DFT results

CsSnS₃ (P-1) / SCAN+rVV10 (remark: doubtful: it includes the strain energy of another functional's geometry) / formation enthalpy -0.89 eV/atom
LuIn2BiTe4 (P2/m) / PET-OMat-S (machine-learned potential) / min. optical phonon freq. at Γ (imag. as negative) 27.67 cm^-1
NiAlSn (F-43m) / rSCAN / D(E) averaged from about 0.2 eV below to about 0.2 eV above EF 0.324 states/eV per atom / average Fermi velocity 9.906 10⁵ m/s
Cs₂K₂HgSb₂ (R-3m) / AM05 (remark: doubtful: it includes the strain energy of another functional's geometry) / formation enthalpy -0.43 eV/atom